formula, symmetry, functional, result
cubic Al2Ta3, "P4_132, #213", r2SCAN, C11 344 GPa; C12 103 GPa; C44 100 GPa
La6Sb3TeSe2, C2/m, r2SCAN+rVV10, La–Se nearest-neighbor distance 3.11 Å; La–Sb nearest-neighbor distance 3.16 Å; La–Te nearest-neighbor distance 3.22 Å
triclinic C14H10O4N2, "P-1, #2", r2SCAN+rVV10, number of electrons in occupied 2p states per N atom 3.2; mean energy of the filled nitrogen 2p states measured from the valence band edge -4.16 eV
orthorhombic Ca2Ga4Rh5, "Fmmm, #69", r2SCAN, unsigned quadrupole coupling constant (QCC) of Ga 42.7 MHz; highest zero-field quadrupole resonance frequency of the Ga nuclei 23.1 MHz
tetragonal AgCu4Ge3Sr2, "P-4m2, #115", r2SCAN, average volume of strontium atoms by Bader partitioning 18.0 Å^3; average volume of copper atoms by Bader partitioning 16.2 Å^3; average volume of silver atoms by Bader partitioning 20.5 Å^3; average volume of germanium atoms by Bader partitioning 22.0 Å^3
monoclinic C6H4Au2Cl6N2S2, "C2/c, #15", r2SCAN+rVV10, effective mass of electrons 3.40 m0
monoclinic Co2Sc4Sn5, "P2/m, #10", r2SCAN, ⟨q_Bader⟩(Sc) 1.45 e; ⟨q_Bader⟩(Co) -1.25 e; ⟨q_Bader⟩(Sn) -0.66 e
tetragonal Ir2NiW, "I4/mmm, #139", r2SCAN, net spin moment 0.06 μB per atom
tetragonal EuH6Mg2, "P4/mmm, #123", r2SCAN, ε2^inter(0.5 eV) 2.6; ε2^inter(0.75 eV) 1.8; ε2^inter(1 eV) 1.3; ε2^inter(1.25 eV) 1.1; ε2^inter(1.5 eV) 1.1; ε2^inter(2 eV) 1.3
monoclinic Ba2FeO9V2, "P2_1/m, #11", r2SCAN+U, effective mass of electrons along the crystallographic b axis 4.4 m0; electron mass 6° off the c-axis 13 m0; electron eff. mass (6° off the (100) normal) 43 m0
hexagonal BeF4KLi, "P6_3, #173", r2SCAN, electron effective mass in the ab plane 0.66 m0; electron effective mass along c 0.69 m0
trigonal Ga2LaNi2Y, "P-3m1, #164", r2SCAN, number of electrons in occupied 3d states per Ni atom 8.8; DOS-weighted average of E − EF over occupied Ni 3d states -1.79 eV; number of electrons in occupied 4s states per Ga atom 1.2; DOS-weighted average of E − EF over occupied Ga 4s states -6.52 eV; number of electrons in occupied 4p states per Ga atom 2.4; DOS-weighted average of E − EF over occupied Ga 4p states -2.13 eV